PdAuAg6 (P-6m2), Zn substituting for Au (Zn_Au), 1 in 6 | r2SCAN meta-GGA | electronic DOS in a window of about ±0.4 eV centered on the Fermi energy 0.253 states/eV per atom
MgIrAgIn (F-43m) | HSE06 hybrid DFT | electronic DOS in a window of about ±0.2 eV centered on the Fermi energy 0.337 states/eV per atom | mean Fermi velocity ⟨vF⟩ 9.578 10⁵ m/s
BaAu2InSn, (100) film, about 9 Å thick | r2SCAN meta-GGA (remark: doubtful) | electronic DOS in a window of about ±0.2 eV centered on the Fermi energy 0.442 states/eV per atom
HfSnGe2O8 (010) (Cmmm), 9.9 Å film | HSE06 hybrid DFT | VBM depth below vacuum 8.21 eV
K2Pb2Ge2O7 (10-10) (P-3), 15.0 Å film | r2SCAN+rVV10 | VBM depth below vacuum 5.04 eV
Ru3ZnSi2 (P4/mmm), (101) surface, 11.1 Å film | GGA-PBEsol | E_surf 2.67 J/m²
Mg2ZrRh (F-43m), neutral Mg vacancy (next to 4 Mg and 4 Zr), 32-atom cell, from the pure elements | HSE06 hybrid DFT (remark: doubtful: it includes the strain energy of another functional's geometry) | formation enthalpy -1.62 eV
stannite Cu2HgSnTe4, Fe substituting for Cu (Fe_Cu), 1 in 8 | r2SCAN+rVV10 | substitution energy 0.67 eV